First-principles data

Formula, Theory, Remark, Calculated E_g (insulator) [eV]
amorphous Ga0.8Zr0.2O1.6 on 4H-SiC, dielectric-dependent PBE0, a learned potential made the glass, 5.126
amorphous La0.8Zr0.2O0.97N0.42 on GaN, dielectric-dependent PBE0, a learned potential made the glass, 3.342
amorphous La0.9Si0.1O1.13N0.28 on GaN, dielectric-dependent PBE0, a learned potential made the glass, 3.699
amorphous Si0.8Sc0.2O1.63N0.18 on single-layer WSe2, dielectric-dependent PBE0, a learned potential made the glass; this method failed its lab check, 7.415
amorphous Si2Tb2O7 on InP, dielectric-dependent PBE0, a learned potential made the glass; this method failed its lab check; 4f levels left out, 7.243
amorphous Sc0.7Mg0.3O1.35 on 4H-SiC, dielectric-dependent PBE0, a learned potential made the glass, 5.845
amorphous SnTiO4 on GaN, dielectric-dependent PBE0, a learned potential made the glass, 4.483
amorphous Y0.9Hf0.1O1.55 on InAs, dielectric-dependent PBE0, a learned potential made the glass; this method failed its lab check, 5.746
amorphous Si0.9Be0.1O1.9 on 4H-SiC, dielectric-dependent PBE0, a learned potential made the glass, 9.512
amorphous Hf0.9Zn0.1O1.16N0.5 on 4H-SiC, dielectric-dependent PBE0, a learned potential made the glass, 4.311
amorphous Y0.9Zn0.1O1.45 on GaN, dielectric-dependent PBE0, a learned potential made the glass, 5.418
amorphous Tm0.7Al0.3O0.91N0.39 on Si, dielectric-dependent PBE0, a learned potential made the glass; this method failed its lab check; 4f levels left out, 4.201